Computed values

At the r2SCAN+rVV10 level, YbAuBi (P63mc) shows a principal component of the electric field gradient at the bismuth site of 7.66 ×10²¹ V/m², a η of the EFG at Bi of 0.00, a magnitude of C$_Q$(Bi) of 78.1 MHz and a max. NQR freq. (Bi) of 13.0 MHz.